Calculated properties

r2SCAN gives the (001) face of tetragonal Er₅Pd₂Te in I4/mcm (remark: on (001), with the saddle 0.55 eV below the gas) a barrier to splitting gaseous H2S in r2SCAN of 0.00 eV. r2SCAN predicts that the (0001) face of rhombohedral AlLa₂Pt₆ in R-3m (remark: on (0001), with the saddle 0.65 eV below the gas) has a barrier to splitting gaseous H2S in r2SCAN of 0.00 eV. r2SCAN gives the (010) face of orthorhombic Al₄HoNi in Cmcm (remark: on (010), with the saddle 0.60 eV below the gas) a barrier to splitting gaseous H2S in r2SCAN of 0.00 eV. r2SCAN predicts that the (11-22) face of hexagonal Ni₃SiW₂ in P6₃/mmc (remark: on (11−22), with the saddle 1.04 eV below the gas) has a barrier to splitting gaseous H2S in r2SCAN of 0.00 eV. the study of a molecule's splitting in DFT (r2SCAN, on a path from the gas that only a learned potential relaxed) gives the (101) face of orthorhombic NiRuSc in Imma (remark: on (101)) a barrier to splitting gaseous H2S in r2SCAN of 0.00 eV. r2SCAN gives the (221) surface of CaCoPt2Si2 in Cmmm (remark: on (221), with the saddle 0.59 eV below the gas) a barrier to splitting gaseous H2S in r2SCAN of 0.00 eV. r2SCAN gives the (01-11) surface of Pt2Al3 in P-3m1 (remark: on (01−11), with the saddle 0.38 eV below the gas) a barrier to splitting gaseous H2S in r2SCAN of 0.00 eV. r2SCAN predicts that the (101) surface of Pt2Si in I4/mmm (remark: on (101), with the saddle 0.02 eV below the gas) has a barrier to splitting gaseous H2S in r2SCAN of 0.00 eV. r2SCAN predicts that the (301) face of tetragonal GePd₈ in I4/mmm (remark: on (301), with the saddle 0.71 eV below the gas) has a barrier to splitting gaseous H2S in r2SCAN of 0.00 eV.